Computed values

We ran r2SCAN+rVV10 on TiAl2 [P63/mmc] and found that its enthalpy of formation is -0.40 eV/atom.
We ran BLYP on Ga<sub>3</sub>NbZr<sub>4</sub> [I4/mcm] (remark: doubtful: it includes the strain energy of another functional's geometry) and found that its enthalpy of formation is -0.40 eV/atom.
We ran SevenNet-l3i5 (machine-learned potential) on Fe<sub>8</sub>NiPdPt<sub>4</sub> [Amm2] and found that its enthalpy of formation is -0.08 eV/atom.
We ran DFT-PBEsol on AgSbSe [Pnma] and found that its enthalpy of formation is -0.04 eV/atom.
We ran DFT-r2SCAN on As<sub>4</sub>Nb<sub>3</sub>Se<sub>4</sub>Ta [C2] and found that its enthalpy of formation is -0.69 eV/atom.
When Au<sub>3</sub>Ge<sub>2</sub> [P-1] is calculated with DFT-r2SCAN, the enthalpy of formation is 0.11 eV/atom.
We ran DFT-r2SCAN on Ca2Pd3Ga [R-3m] and found that its enthalpy of formation is -0.81 eV/atom.
We ran SevenNet-0 (machine-learned potential) on Co<sub>2</sub>NiTa [I-4m2] and found that its enthalpy of formation is -0.24 eV/atom.
When Hf3O [P6322] is calculated with DFT-HSE06 (remark: doubtful: it includes the strain energy of another functional's geometry), the enthalpy of formation is -1.38 eV/atom.
We ran DFT-HSE06 on GaMg<sub>3</sub> [R-3m] (remark: doubtful: it includes the strain energy of another functional's geometry) and found that its enthalpy of formation is -0.08 eV/atom.
We ran DFT-r2SCAN on MgPd<sub>4</sub>Sn<sub>2</sub>Y [R-3m] and found that its enthalpy of formation is -0.77 eV/atom.
When O<sub>5</sub>Sc<sub>2</sub>Ti [Cmcm] is calculated with DFT-HSE06, the enthalpy of formation is -3.57 eV/atom.